Calculated properties

| Formula | Symmetry | Case | Method | Remark | Result |
|---|---|---|---|---|---|
| monoclinic Sn<sub>6</sub>Ge<sub>7</sub>Pb<sub>3</sub> | Pm | under 1 GPa pressure | TASK | - | density of states within about 0.4 eV of the Fermi level 0.126 states/eV per atom |
| monoclinic MoW<sub>3</sub>Rh<sub>8</sub> | Pm | - | BEEF-vdW | - | density of states within about 0.4 eV of the Fermi level 0.768 states/eV per atom |
| trigonal Ta<sub>2</sub>MoSi<sub>2</sub>C<sub>5</sub> | P3m1 | P3m1 ordering, 36% unlike pairs | PBEsol | - | density of states within about 0.4 eV of the Fermi level 0.410 states/eV per atom; energy relative to the P3m1 order with 43% unlike pairs -31.45 meV/atom |
| tetragonal Zr<sub>4</sub>NO | I4<sub>1</sub>md | uniaxially strained by -3% along [001], zero transverse strain | SCAN+rVV10 | doubtful: the average over energy may be far from the value at the Fermi level itself, and can even change the other way | density of states within about 0.4 eV of the Fermi level 0.460 states/eV per atom |
| tetragonal Ta<sub>16</sub>Cu<sub>2</sub>Au<sub>2</sub>AlGa<sub>3</sub> | I422 | - | PBEsol | - | density of states within about 0.4 eV of the Fermi level 0.674 states/eV per atom |
| T′-type La326 | - | +2.4% equibiaxial strain in (001) | r2SCAN | doubtful: two programs disagree under PBEsol | density of states within about 0.4 eV of the Fermi level 0.258 states/eV per atom |
| SnAl2GeP4 | Amm2 | Amm2 order with 100% unlike pairs | HSE06 | - | density of states within about 0.4 eV of the Fermi level 0.144 states/eV per atom |
| trigonal NbMn<sub>8</sub>Ni<sub>3</sub> | P3m1 | - | PBEsol | - | density of states within about 0.4 eV of the Fermi level 1.364 states/eV per atom; spin polarisation near the Fermi level 3.58 %; largest spin moment on one atom 0.857 μB |